Calculated properties

monoclinic CuPt₄Sn(100) surface [C2/m], t_film = 4.4 Å by BEEF-vdW => work function φ 5.25 eV
tetragonal BaGa₄ [I4/mmm], Pb dopant on a Ga site (4-fold site), 1/20 substitution by HSEsol => DOS within ~0.4 eV of E_F 0.204 states/eV per atom
Fr2KAgF6 [Fm-3m], neutral F interstitial, 30-atom cell, from the pure elements by SG4 (remark: doubtful: it includes the strain energy of another functional's geometry) => formation enthalpy 0.67 eV
Pb2Sn2Se2STe [Amm2] by LDA (remark: doubtful: it includes the strain energy of another functional's geometry) => ΔH_mix relative to Pb₂Sn₂S₃Te (Amm2) and Pb₂Sn₂Se₃Te (Amm2) 4.777 meV per atom
monoclinic BaFS [C2/m], La dopant on a Ba site, 1/8 substitution by r2SCAN+D3(BJ)-ATM => substitution energy -0.33 eV
cubic PdSSn [P2₁3], neutral Sn vacancy, 24-site supercell by HSE06 => calculated HOMO-LUMO energy gap ΔE_HL 0.089 eV
orthorhombic CuTi₂V₂ [Fmmm] by PBEsol => average volume per atom 14.0 A^3/atom
tetragonal CoNi₂Pd(100) surface [I-4m2], t_film = 8.9 Å by rMS-RPBEl => net spin moment 0.94 μB/atom
trigonal GeSi₉Sn₂ [P3m1], As dopant on a Ge site, 1/4 substitution by PBEsol => DOS within ~0.4 eV of E_F 0.163 states/eV per atom
tetragonal CoSb₂Y(100) surface [P4/nmm], t_film = 8.5 Å by r2SCAN => nearest-neighbor distance averaged over all atoms 2.675 Å, film thickness measured between the outermost atomic centers 7.180 Å, min. internuclear distance 2.463 Å
cubic AgMgPdY [F-43m] by rVV10 => DOS within ~0.2 eV of E_F 0.653 states/eV per atom, average Fermi velocity 5.883 10⁵ m/s
trigonal Mg₃O₂Sc₉ [P-3m1], Cd dopant on a Mg site (site 2 of 2), 1/6 substitution by HSE06 (remark: doubtful: it includes the strain energy of another functional's geometry) => substitution energy -0.79 eV